Computed values

According to ωB97M-V/SMD//B3LYP-D4, the second TS for breaking the Si-Si bond of SiF₃-SiH₂SiH₃ (model cluster for silicon) by HF₂⁻ in water (3 further explicit waters, etchant at 1 mol/L, associative path; at this point: Si-F forms and H transfer) has a Si-Si Wiberg bond order (bond to the leaving group) of 0.86, an intrinsic atomic orbital charge on the central Si of 1.69 e, an intrinsic atomic orbital charge on the leaving Si of 0.10 e and a Si-F Wiberg bond order (forming bond) of 0.15.
According to HSE, an interstitial hydrogen atom (Hᵢ) in MgO (net spin 1 μB at charge 0 and 0 μB at charge -1) (remark: one charge is never the lowest (negative U)) has a mass-weighted displacement ΔQ between the charge states (0/-1) of 1.80 amu^½ Å and a largest displacement of an atom between the charge states (0/-1) of 0.16 Å.
At the r²SCAN level, the Ru-O pair (Ru on Rh's site and interstitial O) in Rh (Fm-3m) (108-site supercell, 4.20 Å apart, sharing 1 host neighbour, O beside 4 Rh) shows a change in the relaxation volume on pairing of -0.1 Å³, a largest displacement of a host atom of 0.27 Å, a Bader charge of Ru of 0.24 e, a shortest Ru-Rh distance of 2.54 Å, a displacement of Ru off the lattice site of 0.05 Å and a Bader charge of O of -0.85 e.
According to HSE, Ir on Al's site in alpha-Al2O3 (R-3c) (charge -3, spin 1/2, about C1 symmetry, nucleus: Al with 6 O at 1.89 to 2.08 Å, 2.56 Å from the atom with the most spin) (remark: this charge is never the stable one; the isotropic part lacks core polarization) has a principal ²⁷Al hyperfine value (smallest in size) of 23.4 MHz, a principal ²⁷Al hyperfine value (middle in size) of 23.6 MHz and a principal ²⁷Al hyperfine value (largest in size) of 36.5 MHz.
At the HISS + transition-state theory with r²SCAN prefactors level, Cl-doped amorphous In-Zn-O (one Cl_O, In:Zn = 2:1) (mean over sites) (remark: a learned potential made the glass; not checked against measurements; only 4 of 8 sites gave a value; a lower hop is often missed; one hop doesn't show how mobile it is) shows a log10 of the lowest-barrier hop's rate per second (charge +1, Cl moves to another place, at 100 °C) of -9.5, a log10 of the lowest-barrier hop's rate per second (charge +1, Cl moves to another place, at 250 °C) of -2.9 and a log10 of the lowest-barrier hop's rate per second (charge +1, Cl moves to another place, at 400 °C) of 0.7.
According to PW6B95-D3(BJ)//ωB97X-D3(BJ), the reactant complex of the gas-phase protolysis Nb(NH2)Cl4 + NH3 → Nb(NH2)2Cl3 + HCl (singlet) (remark: not checked against measurements) has an enthalpy at 298 K relative to the separated reactants of -81.7 kJ/mol.
At the DD-r²SCAN level, a pair made of substitutional sulfur on the carbon site and substitutional boron on the carbon site (S_C–B_C) in 4H-SiC (No. 186) (in its lowest form at each charge) (remark: its two charges lie on unlike sites or axes; not checked against measurements) shows a transition level above valence band (+1/0) of 2.97 eV, a pressure coefficient of the transition level's height above the valence band (+1/0) of 5 meV/GPa and a pressure coefficient of the transition level's depth below the conduction band (+1/0) of -2 meV/GPa.
According to r²SCAN+rVV10, Al_3 adsorbed on pristine rutile TiO₂(110) (lowest form found, unreacted with the surface) (remark: this method missed its lab check; an atom lies within the surface; the lowest form lies wholly beneath the top layer; depends on the slab's thickness) has an energy per atom relative to the bulk metal of -1.03 eV and a binding energy per atom against free atoms (positive if bound) of 4.77 eV.
According to DFT-LDA, the anatase polymorph of TiO₂ with 1 La and 1 P incorporated substitutionally at Ti sites for every 16 formula units (lowest arrangement found, stress-free, space group P1) (remark: not checked against measurements) has a calculated band gap of 2.0 eV.
At the r²SCAN+rVV10 level, substitutional vanadium on the antimony site in stibnite Sb₂S₃ (No. 62) (on the 4c site with 5 S neighbours at a mean 2.70 Å) shows a distance from the V atom to its nearest neighbour, S (charge -1) of 2.43 Å, a displacement of the V atom from the lattice site (charge -1) of 0.22 Å, a distance from the V atom to its nearest neighbour, S (charge -3) of 2.47 Å, a displacement of the V atom from the lattice site (charge -3) of 0.26 Å, a distance from the V atom to its nearest neighbour, S (charge -4) of 2.37 Å and a displacement of the V atom from the lattice site (charge -4) of 0.40 Å.
According to HSE06 on r²SCAN geometries, ZnTe (F-43m) with 6.25% of the Zn atoms replaced by Li (1.1×10²¹ cm⁻³) (periodic array of neutral dopants, at the undoped r2SCAN+rVV10 lattice, no spin-orbit coupling) (remark: this method missed its lab check) has a rise of the absorption edge (undoped host with as many holes in rigid bands) of 0.465 eV, an optical effective mass (undoped host with as many holes in rigid bands) of 0.533 m_e and a unscreened plasma energy (undoped host with as many holes in rigid bands) of 1.70 eV.
According to binary-encounter-Bethe (BEB) theory on G0W0 levels//ωB97X-D3(BJ), gaseous WO(OH)2 (name: dihydroxooxotungsten) (remark: not checked against measurements) has a peak total electron-impact ionization cross section of 10.9 Å² and an electron energy at the peak of the ionization cross section of 82 eV.
At the ωB97X-D3(BJ) level, the precursor complex for gas-phase protolysis, SnCl₂ + (CH₃)₃CNH₂ → Sn((CH₃)₃CNH)Cl + HCl (singlet) shows a Sn-Cl distance (bond that the reaction breaks) of 2.41 Å, a Sn-Cl Mayer bond order (bond that the reaction breaks) of 0.85, a H-N distance (bond that the reaction breaks) of 1.02 Å, a H-N Mayer bond order (bond that the reaction breaks) of 0.94, a Sn-N distance (bond that the reaction forms) of 2.33 Å and a Sn-N Mayer bond order (bond that the reaction forms) of 0.40.
According to r²SCAN+rVV10//rev-vdW-DF2, the reaction CH2C(CH2)NCHCH* → CH2C(CH2)N* + C2H2* on Ni/Si-terminated NiSi(010) (axes b < a < c) (remark: the same calculation in rev-vdW-DF2 missed its lab check) has an activation barrier from the adsorbed reactant of 0.81 eV.
At the rev-vdW-DF2 level, the sublimation Pb2(hmds)2(OiPr)2(s) → Pb2(hmds)2(OiPr)2(g) (molecular crystal, space group P-1, 1 formula unit per primitive cell) (remark: this method missed its lab check on differences between like compounds) shows a change in zero-point energy on sublimation of -1.3 kJ/mol.
According to r²SCAN ΔSCF on r²SCAN+rVV10 geometries, an F atom (in F5Mo; bonded to Mo, and to In of the surface; F-Mo 1.93 Å, F-surface In 2.30 Å; one of 2 alike) of reacted MoF6 (split into F5MoO (with O from the slab, on In) and F (on In)) on bare bixbyite In2O3(111) (coverage 0.56 per nm²) (remark: its lab check passed, but had no case like this; other products may be lower; less sure, as electrons probably drifted into a level that the hole pulls down) has a core-level F 1s binding energy (from the vacuum level of the adsorbate-free surface, calibrated to one measured line) of 691.15 eV.
According to rev-vdW-DF2, interstitial F in the Nb(110) subsurface (1.6 F atoms/nm², most stable site 2.15 to 4.3 Å deep) has a largest displacement of a host atom of 0.54 Å and a strain energy of the host lattice of 1.26 eV.
At the ωB97M-V//r²SCAN+rVV10 level, the ligand transfer F* + BCl3 → Cl* + BFCl2, which hands Cl to a top La atom (originally bonded to 9 F; already with 1 Cl in place of as many F) on LaF₃ (0001) (1.33 nm² cell) (remark: not checked against measurements; other bonds change too) shows a reaction energy (from the most strongly bound state found to the separated products) of 1.30 eV.
According to r²SCAN, an interstitial nitrogen atom (Nᵢ) in NiSi₂ (No. 225) (most stable site, N next to 2 Si and 1 Ni) has a vibrational energy ħω of N in the fixed host (lowest of three modes) of 15 meV, a vibrational energy ħω of N in the fixed host (middle of three modes) of 92 meV and a vibrational energy ħω of N in the fixed host (highest of three modes) of 118 meV.
At the r²SCAN level, an In atom (bonded to 5 O; 3.59 Å from the defect) at interstitial H (charge +1; as a hydroxyl; nearest metals Zn at 2.3 Å, In at 2.4 Å, In at 2.6 Å, In at 2.7 Å and In at 3.5 Å) in amorphous In-Ga-Zn-O (In:Ga:Zn = 3:2:1) (remark: such values missed their lab check, which had only other elements; a learned potential made the glass) shows a quadrupole coupling C_Q of ¹¹⁵In of 154 MHz and a field-gradient asymmetry η of 0.59.
At the RPBE//r²SCAN+rVV10 level, the etch reaction YF3(s) + 2 HBr(g) → YFBr2(g) + 2 HF(g) of YF₃ (bulk) (Pnma) (remark: only r2SCAN+rVV10 has a lab check's verdict) shows an overall reaction energy per atom removed of 2.68 eV.
At the r²SCAN+rVV10 level, a restructured amorphous Si₃N₄ surface with F and NH, at a HF coverage of 3.4 nm⁻² (1.16 nm² cell) (remark: a rebuilt layer, which a real surface needn't reach; one patch of a glass that a learned potential made) shows a shift of the vacuum level from the unmodified surface (against the potential deep in the slab) of -0.38 eV.
At the r²SCAN level, an O atom (bonded to 4 In; 2.91 Å from the defect) at an O vacancy holding one H (charge -1; as H on metal; the missing O was bonded to 4 In; nearest metals In at 2.1 Å, In at 2.2 Å, In at 2.3 Å, In at 2.4 Å and Ga at 2.7 Å) in amorphous In-Ga oxide (In:Ga = 2:1) (remark: such values missed their lab check; a learned potential made the glass; it may ionize in a larger cell; metals trap two of the electrons, and in HSE06 such forms are almost never as stable as charge +1) shows a quadrupole coupling C_Q of ¹⁷O of 3.48 MHz and a field-gradient asymmetry η of 0.88.
According to r²SCAN+rVV10, Sc on Mo's site in 3R-MoS2 (R3m) has a unpaired electrons (charge -1) of 0.0, a unpaired electrons (charge -2) of 1, a unpaired electrons (charge -3) of 0.0 and a local moment on the Sc atom (charge -2, in its PAW sphere) of 0.05 μB.
According to PBE0-D3(BJ)//ωB97X-D3(BJ), the gas-phase ligand exchange Ir(acac)(cod) + Al(CH3)3 → Ir(CH3)(cod) + Al(acac)(CH3)2 (acac: acetylacetonate, cod: 1,5-cyclooctadiene) (remark: not checked against measurements; a lower saddle may exist) has a transition-state enthalpy at 298 K (relative to the separated reactants, singlet path, step 2 of 2) of -91.0 kJ/mol.
At the LC-ωPBE-D3(BJ)/SMD//B3LYP-D4 level, the aqueous cleavage of the Ti-N bond of Ti(OH)3-NHTi(OH)3 (a cluster model of the oxidised surface of a nitride of Ti) by NH2OH (by its O) (3 further explicit waters, etchant at 1 mol/L, a path on which the metal first binds the new group) (remark: this method missed its lab check; the change with temperature is unreliable; rough, as its top isn't a saddle; the metal has fewer neighbors than in many solids, so may react far more easily than its film; the metal may hold too few waters; ωB97M-V's barriers on metals are below measured ones; forms with a further bridge, which can be much lower, were left out) shows a log10 of the Eyring rate per bond in s⁻¹ (80 °C, 1 mol/L of etchant) of 9.5.
According to HSE06 ΔSCF on r²SCAN geometries, an O atom (neighbours Zn at 2.05 Å (which has 4 O), In at 2.21 Å (5 O), In at 2.22 Å (5 O), In at 2.27 Å (5 O); 1.64 Å from the defect) at an O vacancy (charge +2; the missing O was bonded to 2 In and 1 Zn; nearest metals Zn at 1.9 Å, In at 2.2 Å, In at 2.3 Å, In at 3.2 Å and In at 3.5 Å) in amorphous In-Ga-Zn oxide (In:Ga:Zn = 10:1:1) (remark: not checked against measurements; a learned potential made the glass; without the cell's charged background, about 0.2 eV higher per unit of positive charge) has a core-level O 1s binding-energy shift (relative to its element's mean in the defect-free film) of 0.60 eV.
According to HISS, Au on Hf's site in HfZrO4 (Pc) (net spin 1 μB at charge 0 and 0 μB at charge -1) (remark: such barriers missed their lab check, and real ones can be far lower) has a Marcus capture barrier (electron capture at charge 0) of 2.21 eV.
At the ωB97X-D3(BJ) level, the reactant complex of the gas-phase ligand exchange PtH2(MeCp)(CH3) + AlH3 → PtH3(MeCp) + AlH2(CH3) (singlet) shows a Pt-C distance (bond that the reaction breaks) of 2.07 Å, a Pt-C Mayer bond order (bond that the reaction breaks) of 0.90, a Al-H distance (bond that the reaction breaks) of 1.60 Å, a Al-H Mayer bond order (bond that the reaction breaks) of 0.91, a Pt-H distance (bond that the reaction forms) of 3.30 Å and a Pt-H Mayer bond order (bond that the reaction forms) of 0.02.
At the r²SCAN+rVV10 level, aniline adsorbed on GaN(10-10), with one OH on each top Ga and one H on each top N (coverage 1.01 per nm², intact) (remark: not checked against measurements) shows an adsorption energy (negative if bound) of -0.77 eV.
At the one-shot HSE06 on r²SCAN+rVV10 orbitals and geometries level, an antipolar o-ZrO₂ (010) film (Pbca, freestanding, 6 cation layers thick) (indexed on a 10.1 × 5.3 × 5.1 Å cell, with 2 H2O taken up on each face per 51 Å² cell) (remark: the same calculation in r2SCAN+rVV10 missed its lab check; the bare film is only metastable) shows an energy change from the bare film (per H2O taken up, negative if favorable) of -1.862 eV.
According to r²SCAN, a pair made of substitutional strontium on the hafnium site and substitutional tin on the hafnium site (Sr_Hf–Sn_Hf) in m-HfO₂ (in its lowest form at each charge) (remark: not checked against measurements) has a lowest principal value of the elastic dipole (positive if it expands the crystal) (charge -2, Fermi level at the valence band top) of 14.1 eV, a middle principal value of the elastic dipole (positive if it expands the crystal) (charge -2, Fermi level at the valence band top) of 16.8 eV and a highest principal value of the elastic dipole (positive if it expands the crystal) (charge -2, Fermi level at the valence band top) of 32.0 eV.